First-principles data

| Formula | Functional | Remark | Common logarithm of the doping limit per cubic centimetre |
|---|---|---|---|
| Ge_(1−x)Si_x (x = 10%) doped with 10^19.25 cm⁻³ Ga and grown at 800 °C | Our DFT code (r²SCAN) | in holes, at the solubility limit | 20.86 |
| zinc-doped GaSb with a dopant concentration of 10^19.9 cm⁻³, annealed at 400 °C after growth at 700 °C, an anion share of 1 and a hydrogen partial pressure of 10^−1 bar | VASP (PBEsol with hybrid band edges) | in holes, at the solubility limit | 20.49 |
| ZnTe:Li (N_Li = 10^18.3 cm⁻³, T_growth = 625 °C, anion share = 0.8) | VASP (PBEsol with hybrid band edges) | in holes, at the solubility limit | 17.49 |
| MoS2:Nb (N_Nb = 10^20.7 cm⁻³, T_growth = 1100 °C, anion share = 0.9) | VASP (PBEsol with hybrid band edges) | in holes, at the solubility limit | 20.56 |
| BAs:Be (N_Be = 10^18.5 cm⁻³, T_growth = 900 °C, anion share = 1) | Our DFT code (r²SCAN) | in holes, at the solubility limit | 19.52 |
| WS2:Ta (N_Ta = 10^15.6 cm⁻³, T_growth = 900 °C, anion share = 0) | VASP (PBEsol) | in holes, at the solubility limit | 20.87 |
| CdTe:P (N_P = 10^16.8 cm⁻³, T_growth = 485 °C, anion share = 0.42) | VASP (PBEsol with hybrid band edges) | in holes, at the solubility limit | 16.45 |
| GaP–GaAs alloy (35% GaAs) doped with Be to 10^18.95 cm⁻³ and grown at 1000 °C at anion share 0.45 | HSE (33% exact exchange) defect energies in mass action | in holes, at the solubility limit | 19.69 |